m-hafnium dioxide, point defect N_O, on the O site with 3 Hf neighbours at a mean 2.08 Å, net spin 1 μB at charge +2 and 0 μB at charge +1, in a metastable form at charge +2; HSE06 (remark: one charge is never the lowest (negative U); such values missed their lab check); relaxation energy (charge +2, from the geometry of charge +1): 1.32 eV; Huang Rhys factor (charge +2, from the geometry of charge +1): 32; effective phonon energy (charge +2, along the +2/+1 configuration coordinate): 36 meV; relaxation energy (charge +1, from the geometry of charge +2): 1.37 eV; Huang Rhys factor (charge +1, from the geometry of charge +2): 33; effective phonon energy (charge +1, along the +2/+1 configuration coordinate): 36 meV